{"compound": "Pb2AlNbO6", "space_group": "Fm-3m, #225", "method": "HSE", "atomic volume [Å³ per atom]": 12.0}